Calculated properties

cubic BN [F-43m], pair made of a vacant nitrogen site and a beryllium substitutional on boron (Vac_{N}–Be_{B}), charge +1, spin 1/2, about C3v symmetry, nucleus: B with 4 N at 1.55 to 1.61 Å, 2.4 Å from the atom with the most spin, mean of 3 alike by HSE06 hybrid DFT (remark: in a test radical the isotropic part was over 25% off the all-electron value) -> smallest-magnitude ¹¹B A-tensor principal component 3.18 MHz, intermediate-magnitude principal value of the ¹¹B hyperfine tensor 3.35 MHz, principal ¹¹B hyperfine coupling constant with the largest absolute value 5.73 MHz, core spin-polarisation contribution to the ¹¹B Fermi contact term -0.45 MHz